formula, system, functional, remark, energy of the heaped or upright form less the flat-lying form [eV]
Ti_2 cluster on low-cristobalite SiO₂(101) with 4.9 single silanol groups per square nanometre, unreacted with the surface, HSE06+D3(BJ)//r2SCAN+rVV10, the same calculation in r2SCAN+rVV10 missed its lab check; may include a change of the surface itself; an atom lies within the surface; rests on an intact structure that is metastable against reacting with the surface; the flat form isn't level, 1.65
"a 4-atom Pd cluster on bare TiN(111), ending in Ti", unreacted with the surface, r2SCAN+rVV10, "this method missed its lab check; a larger cell may hold a lower, longer shape; the program warned about an electronic state; the slab's magnetism may be an artefact", 2.47
palladium cluster (n = 5) on a monolayer MoS₂ support, unreacted with the surface, PBEsol, the same calculation in r2SCAN+rVV10 missed its lab check, 0.05
α-Al₂O₃(0001)-supported Bi_6 cluster (bare support), unreacted with the surface, HSE06+D3(BJ)//r2SCAN+rVV10, the same calculation in r2SCAN+rVV10 missed its lab check; the flat form isn't level, -0.52